Computed values

compound, space group, system, functional, remark, result
NiSi, Pnma, C trapped at a vacancy of Si, r2SCAN+rVV10 on rescaled r2SCAN geometries, not checked against measurements, common logarithm of the vacancy content per matrix atom that puts half of the C in C–vacancy complexes at 100 °C -22.7; common logarithm of the vacancy content per matrix atom that puts half of the C in C–vacancy complexes at 400 °C -12.8; common logarithm of the vacancy content per matrix atom that puts half of the C in C–vacancy complexes at 800 °C -8.2
"Ge(110) with a full H monolayer, one per outermost Ge, plus 0.7 adsorbed O per nm²", -, cell area 1.36 nm², rev-vdW-DF2//r2SCAN+rVV10, r2SCAN+rVV10 missed its lab check on level shifts, "vacuum level shift relative to the unmodified surface, referenced to the electrostatic potential deep in the slab 0.16 eV"
reaction Ni(CH3NC(CH3)NCH2)(Me-amd)* → Ni(Me-amd)* + CH3NC(CH3)NCH2* on Al-terminated NiAl(100), -, "Me-amd: N,N'-dimethylacetamidinate", rev-vdW-DF2, this method puts whole depositions too far uphill, reaction energy at infinite separation of the adsorbed species -0.57 eV
α-Al2O3, -, "rhodium atom occupying an aluminum lattice site, charge +2, spin 1, about C1 symmetry, nucleus: O with 1 Rh at 1.84 Å and 3 Al at 1.93 to 2.11 Å, 1.84 Å from the atom with the most spin", HSE06, -, p-projected spin magnetization within the atom's PAW sphere 0.258 electrons